Simulation summary

Q: What does r2SCAN+rVV10 give for a single Ge adatom on Al(110)?
A: The energy change on exchange with a surface atom is 0.589 eV.